First-principles data

Formula	Symmetry	System	Theory	Remark	Result	expt.
MgSiAs2	Pna21	-	PBE+D3(BJ)	-	mean electron effective mass 0.40 electron masses	-
LaSn₂TaO₆	C2/m	-	HSE06@PBE	-	computed band gap 2.42 eV	-
LiLaAg₂	P4/mmm	+0.8% uniaxial strain along [110]	PW91	-	density of states within about 0.2 eV of the Fermi level 0.668 states/eV per atom; mean Fermi velocity 5.150 10⁵ m/s; energy relative to the unstrained cell 0.105 meV/atom; uniaxial stress, positive in tension 0.249 GPa	-
lanthanum fluoride	Pm-3m	-	GW (G0W0 from PBE)	doubtful	computed smallest direct gap 9.899 eV	LaF3 (P-3c1): band gap 10.0 eV (approximate value)